First-principles data

Q: What does PBE give for vacancy-ordered double perovskite Cs2SnCl6 (Fm-3m) (-2% biaxial strain in the (001) plane)?
A: The energy relative to the unstrained structure is 1.602 meV/atom and the direction-averaged in-plane stress σip (positive for tension) is -0.311 GPa.

Q: What does PET-MAD-S 1.6 (machine-learned potential) give for B2 TiZn (Pm-3m) (-0.8% biaxial strain in the (001) plane)?
A: The energy relative to the unstrained structure is 0.251 meV/atom and the direction-averaged in-plane stress σip (positive for tension) is -0.271 GPa.

Q: What does vdW-DF give for γ-AlH₃ (+2% uniaxial strain along [100])?
A: The energy relative to the unstrained structure is 0.911 meV/atom and the longitudinal stress in uniaxial tension (+) or compression (−) is 1.429 GPa.

Task: estimate the Stillinger-Weber (force field) result for Zn₂Cd₂Se₃Te (Pmm2, #25) (+3.6% shear strain between [001] and [010]).
Answer: energy relative to the unstrained structure 3.700 meV/atom and tangential stress 1.212 GPa

Task: estimate the PET-OMat-S (machine-learned potential) result for a free-standing 2D crystal of TiCdCl₆ (+2.4% biaxial strain in its plane).
Answer: energy relative to the unstrained structure 3.839 meV/atom and mean in-plane stress (σxx + σyy)/2 (negative in compression) 0.541 N/m

Task: estimate the r2SCAN result for In2GaAlO6 (R3) (+4.5% biaxial strain in the (10-10) plane).
Answer: energy relative to the unstrained structure 41.02 meV/atom and direction-averaged in-plane stress σip (positive for tension) 12.60 GPa

Q: What does LDA give for Al₃Ga₅As₄Sb₄ (Cm, #8) (+1% uniaxial strain along [100])?
A: The energy relative to the unstrained structure is 0.807 meV/atom and the longitudinal stress in uniaxial tension (+) or compression (−) is 1.092 GPa.

Task: estimate the Stillinger-Weber (force field) result for hexagonal CdS (+2% uniaxial strain along [11-20]).
Answer: energy relative to the unstrained structure 3.149 meV/atom and longitudinal stress in uniaxial tension (+) or compression (−) 2.018 GPa

Task: estimate the PBE+D3(BJ) result for TaBiTe₄ (Pmn2₁, #31) (+1.6% biaxial strain in the (001) plane).
Answer: energy relative to the unstrained structure 2.630 meV/atom and direction-averaged in-plane stress σip (positive for tension) 0.965 GPa

Q: What does rev-vdW-DF2 give for MoWSe₃Te (P3m1, #156) (-3% uniaxial strain along [1-100])?
A: The energy relative to the unstrained structure is 10.57 meV/atom and the longitudinal stress in uniaxial tension (+) or compression (−) is -5.230 GPa.

Task: estimate the GFN1-xTB (tight binding) result for CoNiSi4 (C2/m) (-1.5% uniaxial strain along [001]).
Answer: energy relative to the unstrained structure 0.785 meV/atom and longitudinal stress in uniaxial tension (+) or compression (−) -1.273 GPa

Task: estimate the PBEsol result for WHfO₅ (Pmn2₁, #31) (+1% biaxial strain in the (010) plane).
Answer: energy relative to the unstrained structure 3.213 meV/atom and direction-averaged in-plane stress σip (positive for tension) 3.857 GPa

Task: estimate the MACE-MPA-0 (machine-learned potential) result for a free-standing 2D crystal of HfVS₂Se₂ (+2% uniaxial strain along a shortest lattice vector).
Answer: energy relative to the unstrained structure 2.657 meV/atom and uniaxial stress (tension positive) 1.155 N/m

Q: What does MACE-MPA-0 (machine-learned potential) give for Sc₅Y₂N₇ (Immm, #71) (+1.5% shear strain between [010] and [001])?
A: The energy relative to the unstrained structure is 1.296 meV/atom and the tangential stress is 2.217 GPa.

Task: estimate the SevenNet-0 (machine-learned potential) result for 10H-ZnS (+1% biaxial strain in the (10-10) plane).
Answer: energy relative to the unstrained structure 1.552 meV/atom and direction-averaged in-plane stress σip (positive for tension) 1.218 GPa

Q: What does PET-OMAD-S+D3(BJ) (machine-learned potential) give for α-Si₃N₄ (+1.6% uniaxial strain along [0001], other dimensions held)?
A: The energy relative to the unstrained structure is 3.512 meV/atom and the longitudinal stress in uniaxial tension (+) or compression (−) is 6.719 GPa.